Simulation summary

pristine (-111) facet of m-ZrO₂, Zr atom (in C6H18N3Zr; bonded to 3 N, and to 3 O of the surface) of reacted Zr(NMe2)4 (split into C6H18N3Zr (on O and Zr) and C2H6N (on Zr)), adsorbate coverage of 0.75 per nm² / r2SCAN ΔSCF on r2SCAN+rVV10 geometries (remark: its lab check passed, but had no case like this; its calibration, in a metal, may not carry over; other products may be lower; less sure for a transition metal in a compound) / Zr 3d5/2 XPS peak position on a binding-energy scale zeroed at the adsorbate-free surface's vacuum level and calibrated with one measured line 186.16 eV